* ZrN (space group Fm-3m, #225), fully relaxed (111)[1-10] shear deformation: PBEsol (remark: not checked against measurements) γ_eng at τ_peak 24.5 %
* In2O3 (space group Ia-3, #206), bixbyite structure, shear on (011) along [1-11], other stress components relaxed: RPBE (remark: not checked against measurements; earlier instabilities weren't tested) γ_eng at τ_peak 22 %
* CdS (space group P63mc), wurtzite structure, in shear on (0001) along [2-1-10], other stresses relaxed: PBEsol (remark: not checked against measurements) γ_eng at τ_peak 28 %
* CoFe (space group Pm-3m, #221), fully relaxed (112)[-1-11] shear deformation: PBEsol (remark: not checked against measurements) γ_eng at τ_peak 17.5 %
* GaN (space group F-43m, #216), fully relaxed (111)[11-2] shear deformation: r2SCAN (remark: not checked against measurements; another distortion may set in much earlier) γ_eng at τ_peak 45.5 %
* BN (space group P6_3/mmc, #194), layered hexagonal form, shear on (0001) in [1-100], remaining stress components zero: optB88-vdW (remark: not checked against measurements) γ_eng at τ_peak 8.8 %
* MoSi2 (space group P6_222, #180), C40 structure, (0001)[01-10] shear, all other stress components relaxed: r2SCAN (remark: not checked against measurements; treated as a metal, though r2SCAN gives it a small gap) γ_eng at τ_peak 22.3 %
* CdSe (space group P6_3mc, #186), wurtzite phase, under pure shear stress on the (0001) plane in the [1-100] direction: RPBE (remark: not checked against measurements) γ_eng at τ_peak 31.5 %
* FeAl (space group Pm-3m, #221), fully relaxed (112)[-1-11] shear deformation: r2SCAN (remark: not checked against measurements; a lower, probably false magnetic state was set aside; run without spin, though a magnetic state lies lower at the highest stress; in r2SCAN an instability sets in before the peak) γ_eng at τ_peak 25.6 %
* VSi2 (space group P6_222, #180), C40 structure, (0001)[-12-10] shear, all other stress components relaxed: PBEsol (remark: not checked against measurements) γ_eng at τ_peak 20 %